Calculated properties

- Ca3MgSnTe5 (space group R3m): G0W0 with spin-orbit coupling calculated band gap 1.9 eV
- KYNb6Cl18 (space group R3): G0W0 with spin-orbit coupling calculated band gap 2.2 eV
- RbGa2TiSbO8 (space group P42/m): HSE06 calculated band gap 4.0 eV
- ordered BeSn0.5Si0.5P2 (space group I-4): HSE06 calculated band gap 1.6 eV
- AuTi3Cl5 (space group Cm): HSE06 calculated band gap 1.1 eV
- CdIn2As2Te (space group P3m1): HSE06 calculated band gap 0.4 eV
- Pt2PbBi (space group P-6m2): r²SCAN+rVV10 calculated band gap 0.0 eV
- PbI2 (space group I41/amd): r²SCAN+rVV10 calculated band gap 2.1 eV; vs experiment: PbI2 (P-3m1): band gap = 2.3 eV